According to DFT (r2SCAN), Li2SnGeSe3S (Cm, no. 8) (ε_biax = -0.8% in the (100) plane) has a strain energy Es of 0.697 meV/atom and an average in-plane normal stress (+ tensile, − compressive) of -0.570 GPa.
At the DFT (PBEsol) level, Hg3Se2Te (P3m1, no. 156) shows a minimum optical phonon frequency ω_min at the Γ point (imaginary modes negative) of 14.72 cm^-1.